{"compound": "Ruddlesden–Popper Sr3Ti2O7", "method": "r2SCAN meta-GGA", "Bader volume averaged over Sr sites [Å^3]": 16.1, "Bader volume averaged over Ti sites [Å^3]": 6.7, "Bader volume averaged over O sites [Å^3]": 13.3}
{"compound": "potassium mercury uranium iodide K2HgUI6", "space_group": "#146", "method": "HSE06 hybrid DFT", "max. abs. magnetic moment per U atom (within atomic spheres) [Bohr magnetons]": 2.04}
{"compound": "La2NiSiN", "space_group": "#11", "method": "r2SCAN meta-GGA", "C_abs/V of a small sphere in water (400–700 nm) [μm²/μm³]": 17, "C_abs/V of a small sphere in water (700–1350 nm) [μm²/μm³]": 8.5}
{"compound": "calcium yttrium hafnium nitride CaY2HfN4", "space_group": "#10", "method": "HSE06 hybrid DFT", "calculated E_g^dir [eV]": 0.49, "calculated E_g^SOC [eV]": 0.48, "calculated minimum direct band gap with spin-orbit coupling [eV]": 0.48}
{"compound": "Ba5GeSi2", "space_group": "#140", "method": "r2SCAN meta-GGA", "reflectivity for light of wavelength 450 nm [%]": 36, "reflectivity for light of wavelength 550 nm [%]": 46, "reflectivity for light of wavelength 633 nm [%]": 44, "reflectivity for light of wavelength 650 nm [%]": 44}
{"compound": "CaNi4Ge", "space_group": "Cmmm", "method": "r2SCAN meta-GGA", "Re(ε) at 633 nm": -8.4, "imaginary permittivity ε″ at 633 nm": 18}
{"compound": "intermetallic Mg6Ag5Al", "space_group": "#71", "method": "r2SCAN meta-GGA", "atomic volume [Å^3/atom]": 18}
{"compound": "ZnCoSi2O6", "space_group": "#61", "method": "HSE06 hybrid DFT", "max. abs. magnetic moment per Co atom (within atomic spheres) [Bohr magnetons]": 2.58}
{"compound": "RbCeCoS3", "space_group": "Cmcm", "method": "r2SCAN+rVV10", "spontaneous magnetization [T]": 0.15, "spin polarization P at the Fermi energy [%]": -100}
{"compound": "K3Ag2F7", "space_group": "Ccce", "method": "r2SCAN meta-GGA", "bare intraband plasma frequency ħω_p [eV]": 2.44, "lowest of the three principal unscreened plasma energies [eV]": 0.06, "lowest volume plasmon energy E_p [eV]": 2.31, "transparency bandwidth above the plasmon resonance [eV]": 8.42, "plasmonic figure of merit −ε′/ε″ at 633 nm": 2.2, "total solar absorptance of an opaque surface [%]": 42}
{"compound": "K3CePu2S6", "space_group": "C2/m", "method": "r2SCAN+rVV10", "per-atom electron population of the occupied Pu(5f) states": 5.3, "occupied Pu 5f band center relative to the valence band maximum [eV]": -1.15, "per-atom electron population of the occupied S(3p) states": 4.8, "occupied S 3p band center relative to the valence band maximum [eV]": -3.21}
{"compound": "intermetallic ScHfRhPd", "space_group": "#216", "method": "r2SCAN meta-GGA", "per-atom electron population of the occupied Sc(3d) states": 1.7, "scandium 3d band centre (filled states only, Fermi level at zero) [eV]": -2.74, "per-atom electron population of the occupied Hf(5d) states": 2.9, "hafnium 5d band centre (filled states only, Fermi level at zero) [eV]": -2.95, "per-atom electron population of the occupied Rh(4d) states": 8.4, "rhodium 4d band centre (filled states only, Fermi level at zero) [eV]": -3.08}